Crystal; System; Method; Hirshfeld charge on the Ga atom [e]; Hirshfeld charge on each lone H on the central Ga [e]; Hirshfeld charge on the isopropoxo ligand [e]
gaseous GaH2(OiPr); name: dihydrido(isopropoxo)gallium; ωB97X-D3(BJ); 0.48; -0.12; -0.25